{"compound": "cubic BAs", "space_group": "F-43m, No. 216", "system": "(110) surface, film thickness 15.3 Å", "method": "r²SCAN+D3(BJ)", "ionization potential (IP) [eV]": 5.29}
{"compound": "LaTh2Ir3Cd3", "space_group": "Amm2, No. 38", "method": "r2SCAN", "mean bond length at the La site for 11-fold coordination [Å]": 3.259}
{"compound": "ZrCuSi2", "space_group": "P4/nmm, No. 129", "method": "AM05", "remark": "doubtful: it includes the strain energy of another functional's geometry", "formation enthalpy [eV/atom]": -0.63}
{"compound": "Pb4S2SeTe", "space_group": "Cm, No. 8", "system": "As replacing S (site 2 of 2), 25% As doping", "method": "PBE", "lattice constant a [Å]": 14.63, "unit-cell edge length b [Å]": 4.342, "average bond length at the dopant site (6 nearest neighbors) [Å]": 3.019}
{"compound": "RuNiGeSi", "space_group": "Pmn21, No. 31", "method": "PBEsol", "Hill-averaged shear modulus G_H [GPa]": 101.8, "Hill-averaged Young's modulus [GPa]": 260.2, "VRH Poisson's ratio": 0.278, "longitudinal acoustic velocity (polycrystalline average) [km s⁻¹]": 6.372, "S-wave velocity of the polycrystalline material [km s⁻¹]": 3.534, "θ_D from elastic constants [K]": 495.1}
{"compound": "VWS2Se2", "system": "sheet", "method": "vdW-DF2", "remark": "doubtful", "density of electronic states g(E) within roughly 0.4 eV on either side of the Fermi level [states/eV per atom]": 0.511}
{"compound": "Ti4Ta2NbVSi8", "space_group": "Cmmm", "method": "r²SCAN+SOC", "remark": "doubtful: it includes the strain energy of another functional's geometry", "energy of mixing ΔE_mix (reference states: Ti2TaVSi4 and Ti2TaNbSi4, both in space group Pmm2) [meV per atom]": 2.444}
{"compound": "Hg5SeTe4", "space_group": "Cm, No. 8", "system": "(010) surface, film thickness 4.6 Å", "method": "PBEsol", "surface formation energy [J m-2]": 0.14}
{"compound": "In2GaAs3", "space_group": "I-4m2", "system": "(100) surface, 8.3 Å film", "method": "LAK", "ionization potential (IP) [eV]": 5.13}
{"compound": "ScGaN2", "space_group": "R-3m, No. 166", "system": "(10-10) surface, film thickness 4.5 Å", "method": "PBEsol", "remark": "doubtful: the gap is so narrow that the bands may be crossed or inverted", "calculated band-gap energy [eV]": 0.02}
{"compound": "ScAlN2", "space_group": "Cm", "system": "Pb substituting for Al (site 3 of 3), 1 in 9", "method": "r2SCAN", "lattice constant a [Å]": 10.16, "unit-cell edge length b [Å]": 3.065, "length of lattice vector c [Å]": 8.741, "average bond length at the dopant site (6 nearest neighbors) [Å]": 2.281, "relative variation of the volume per atom [%]": 3.488}
{"compound": "clinopyroxene MgGeO3", "system": "(001) surface, film thickness 7.6 Å", "method": "PET-MAD-S 1.6 (machine-learned potential)", "surface formation energy [J m-2]": 1.47}
{"compound": "Ge5Si3", "space_group": "R3m, No. 160", "system": "neutral interstitial Ge, Si-rich case, periodic cell with 32 atoms", "method": "PBEsol", "formation energy [eV]": 2.99}
{"compound": "InScGa2O6", "space_group": "R3", "method": "PBE", "calculated band-gap energy [eV]": 2.94}
{"compound": "AlIn3N4", "space_group": "Pm-3m, No. 221", "method": "r²SCAN+D3(BJ)", "remark": "doubtful: the cell and its end members may not have kept one structure", "energy of mixing ΔE_mix (reference states: AlN and InN, both in space group Fm-3m) [meV per atom]": 213.6}
{"compound": "rock-salt PbTe", "space_group": "Fm-3m, No. 225", "system": "(110) surface, film thickness 11.6 Å", "method": "revPBE", "calculated smallest valence-to-conduction band gap at the same k-point [eV]": 0.553, "lab value": "bulk PbTe (rocksalt, Fm-3m): smallest direct gap 0.32 eV (300 K, direct)"}